| formula | functional | remark | result |
|---|---|---|---|
| GeSeS glass (atomic ratio Ge:Se:S = 48:46:6) | r²SCAN with HSE06's shift | a learned potential made the glass | index of refraction (n) for 1550 nm light 3.454 |
| amorphous Zr93Ti7 oxide | r²SCAN with HSE06's shift | a learned potential made the glass | theoretical optical band gap (Tauc) 4.62 eV; index of refraction (n) for 633 nm light 2.226 |
| Zr21.9Hf12.3O60.5N5.3 glass | r2SCAN | a learned potential made the glass | static relative permittivity ε_r 22.1 |
| amorphous Ge53Zr47 oxide | r²SCAN with HSE06's shift | a learned potential made the glass | theoretical optical band gap (Tauc) 5.15 eV; index of refraction (n) for 633 nm light 1.924 |
| Si30.4Ca7.1O51.9N10.6 glass | r²SCAN with HSE06's shift | a learned potential made the glass | theoretical optical band gap (Tauc) 5.84 eV; index of refraction (n) for 633 nm light 1.635 |
| Bi24.3Ti13.1O62.6 glass | r²SCAN+rVV10 | a learned potential made the glass | mass density 7.477 g/cm³; E 67.2 GPa; mean coordination of the cations 5.57; bond length (mean) 2.192 angstrom; formation energy E_f -2.12 eV/atom |
| GeTeSeS glass (atomic ratio Ge:Te:Se:S = 17:6:57:20) | r2SCAN | a learned potential made the glass | static relative permittivity ε_r 7.61 |
| GeTeSe glass (atomic ratio Ge:Te:Se = 37:29:34) | r2SCAN | a learned potential made the glass | static relative permittivity ε_r 15.2 |
| Zr31.7Hf1.7O66.7 glass | r²SCAN with HSE06's shift | a learned potential made the glass | theoretical optical band gap (Tauc) 5.06 eV; index of refraction (n) for 633 nm light 2.199 |
| Zr22.3Hf9.2Ba2.7O65.8 glass | r²SCAN+rVV10 | a learned potential made the glass | mass density 6.391 g/cm³; E 125 GPa; mean coordination of the cations 6.59; bond length (mean) 2.200 angstrom; formation energy E_f -3.65 eV/atom |
| Si15.3Hf13.4Zr9.5O32.8N29.1 glass | r²SCAN+rVV10 | a learned potential made the glass | mass density 6.096 g/cm³; E 140 GPa; mean coordination of the cations 5.12; bond length (mean) 2.002 angstrom; formation energy E_f -2.41 eV/atom |
| amorphous Si60Ge34Ba6 oxide | r2SCAN | a learned potential made the glass | static relative permittivity ε_r 5.27 |
| Hf26Sc11.7O48N14.3 glass | r2SCAN | a learned potential made the glass | static relative permittivity ε_r 22.2 |
| amorphous Si54Na30Zr16 oxide | r2SCAN | a learned potential made the glass | static relative permittivity ε_r 7.42 |
| GeAsTeSe glass (atomic ratio Ge:As:Te:Se = 23:18:18:41) | r²SCAN with HSE06's shift | a learned potential made the glass | index of refraction (n) for 1550 nm light 3.026 |
| Si24.1Al7.9Sr4O64 glass | r2SCAN | a learned potential made the glass | theoretical E_gap (incl. tail states) 4.63 eV |